{"formula": "reactant adduct in the vapor-phase ligand-exchange step Rh(CH2CHCH2)(CO)2 + Si2H6 → RhH(CO)2 + CH2CHCH2SiH2SiH3", "case": "singlet", "xc": "ωB97X-D3(BJ)", "Rh-C distance (bond that the reaction breaks) [Å]": 2.16, "Rh-C Mayer bond order (bond that the reaction breaks)": 1.59, "Si-H distance (bond that the reaction breaks) [Å]": 1.49, "Si-H Mayer bond order (bond that the reaction breaks)": 0.94, "Rh-H distance (bond that the reaction forms) [Å]": 3.20, "Rh-H Mayer bond order (bond that the reaction forms)": 0.00}
{"formula": "product complex of the vapor-phase ligand redistribution Rh(CH2CHCH2)3 + SiH2Cl2 → Rh(CH2CHCH2)2Cl + SiH2ClCH2CHCH2", "case": "singlet", "xc": "ωB97X-D3(BJ)", "Rh-C distance (bond that the reaction breaks) [Å]": 2.28, "Rh-C Mayer bond order (bond that the reaction breaks)": 0.90, "Si-Cl distance (bond that the reaction breaks) [Å]": 3.36, "Si-Cl Mayer bond order (bond that the reaction breaks)": 0.04, "Rh-Cl distance (bond that the reaction forms) [Å]": 2.41, "Rh-Cl Mayer bond order (bond that the reaction forms)": 0.71}
{"formula": "protolysis transition state (Rh(CH2CHCH2)3 + CH3CH(CH3)OH → Rh(CH3CH(CH3)O)(CH2CHCH2)2 + CH3CHCH2, gas phase)", "case": "singlet path", "xc": "ωB97X-D3(BJ)", "Rh-C distance (breaking bond) [Å]": 2.30, "Rh-C Mayer bond order (breaking bond)": 0.71, "H-O distance (breaking bond) [Å]": 1.27, "H-O Mayer bond order (breaking bond)": 0.36, "Rh-O distance (forming bond) [Å]": 2.14, "Rh-O Mayer bond order (forming bond)": 0.39}
{"formula": "intermediate of the gas-phase ligand exchange RhCp(CO)2 + Al(CH3)3 → Rh(CH3)(CO)2 + Al(CH3)2Cp", "case": "singlet, with both the old and the new bonds, off the path", "xc": "ωB97X-D3(BJ)", "Rh-C distance (bond that the reaction breaks) [Å]": 2.38, "Rh-C Mayer bond order (bond that the reaction breaks)": 0.71, "Al-C distance (bond that the reaction breaks) [Å]": 2.21, "Al-C Mayer bond order (bond that the reaction breaks)": 0.43, "Rh-C distance (bond that the reaction forms) [Å]": 2.17, "Rh-C Mayer bond order (bond that the reaction forms)": 0.65}
{"formula": "the gas-phase ligand exchange Rh(CH2CHCH2)3 + AlH(CH3)2 → RhH(CH2CHCH2)2 + Al(CH2CHCH2)(CH3)2", "xc": "ωB97X-D3(BJ)", "Rh-C distance (reacting bond in the first reactant) [Å]": 2.13, "Rh-C Mayer bond order (reacting bond in the first reactant)": 1.77, "Hirshfeld charge on the Rh in the first reactant [e]": 0.39, "Al-H distance (reacting bond in the second reactant) [Å]": 1.59, "Al-H Mayer bond order (reacting bond in the second reactant)": 0.94, "Hirshfeld charge on the Al in the second reactant [e]": 0.55}
{"formula": "gas-phase ligand exchange RhCp(CO)2 + Al(CH3)3 → Rh(CH3)(CO)2 + Al(CH3)2Cp", "xc": "ωB97X-D3(BJ)", "Rh-C distance (new bond in the first product) [Å]": 2.04, "Rh-C Mayer bond order (new bond in the first product)": 0.86, "Hirshfeld charge on the Rh in the first product [e]": 0.23, "Al-C distance (new bond in the second product) [Å]": 2.26, "Al-C Mayer bond order (new bond in the second product)": 1.88, "Hirshfeld charge on the Al in the second product [e]": 0.50}
{"formula": "product complex of the vapor-phase ligand redistribution Rh(CH2CHCH2)3 + BH3 → RhH(CH2CHCH2)2 + BH2CH2CHCH2", "case": "singlet", "xc": "ωB97X-D3(BJ)", "Rh-C distance (bond that the reaction breaks) [Å]": 3.43, "Rh-C Mayer bond order (bond that the reaction breaks)": 0.00, "B-H distance (bond that the reaction breaks) [Å]": 1.36, "B-H Mayer bond order (bond that the reaction breaks)": 0.60, "Rh-H distance (bond that the reaction forms) [Å]": 1.75, "Rh-H Mayer bond order (bond that the reaction forms)": 0.34}
{"formula": "reactant adduct in the vapor-phase ligand-exchange step Rh(CH2CHCH2)3 + Al(C2H5)3 → Rh(CH2CHCH2)2(C2H5) + Al(CH2CHCH2)(C2H5)2", "case": "singlet", "xc": "ωB97X-D3(BJ)", "Rh-C distance (bond that the reaction breaks) [Å]": 2.14, "Rh-C Mayer bond order (bond that the reaction breaks)": 1.80, "Al-C distance (bond that the reaction breaks) [Å]": 2.00, "Al-C Mayer bond order (bond that the reaction breaks)": 1.10, "Rh-C distance (bond that the reaction forms) [Å]": 3.98, "Rh-C Mayer bond order (bond that the reaction forms)": 0.00}
{"formula": "gaseous Rh(CO)4", "case": "name: tetracarbonylrhodium", "xc": "ωB97X-D3(BJ)", "Rh-C distance (center to ligand) [Å]": 1.951, "smallest C-Rh-C angle [degrees]": 95, "largest C-Rh-C angle [degrees]": 144}